formula, case, theory, remark, result
pristine TiN (100) facet, "surface Ti atom (bonded to 5 N, and to Si of the adsorbate; 0.1 Å below the adsorbate-free surface's top heavy atom) beside reacted SiBr4 (split into Br3Si (on Ti) and Br (on Ti)), θ = 0.86 nm⁻²", PBEsol ΔSCF on r2SCAN+rVV10 geometries, "its lab check passed, but had no case like this; its calibration, in a metal, may not carry over; other products may be lower", "binding energy of the Ti 2p3/2 photoemission line (zero at the Fermi level, calibrated using one measured line) 454.76 eV"
OH-terminated anatase TiO₂(001) (4.7 terminal OH nm⁻²), "surface Ti atom (bonded to 4 O, and to O of the adsorbate; 1.5 Å below the adsorbate-free surface's top heavy atom) beside the adsorbed product of the step OH* + AcOH → OAc* + H2O, θ = 0.78 nm⁻²", r2SCAN ΔSCF on r2SCAN+rVV10 geometries, "the real surface's full reconstruction is left out; its calibration, in a metal, may not carry over; the product may have lower forms; less sure for a transition metal in a compound", "Ti 2p3/2 core-level binding energy (CLBE, from the surface's pre-adsorption vacuum level, aligned to one measured peak) 463.32 eV"